Calculated properties

otherwise H-covered Si(001)-(2×1) with SB steps (rebonded), reaction Si2H6(g) → Si2H5* + H* (dissociative adsorption) at the two atoms of the upper terrace's last dimer (bare Si and bare Si), 4.73 nm² slab cell
functional: transition-state theory on rev-vdW-DF2//r²SCAN+rVV10
remark: r2SCAN+rVV10 missed its lab check on barriers; a bare dimer is flat rather than buckled in some state
log10 of the surface reaction rate constant in s⁻¹, starting from the adsorbed state, at 800 °C: 10.3
log10 of the surface reaction rate constant in s⁻¹, starting from the adsorbed state, at 1000 °C: 10.5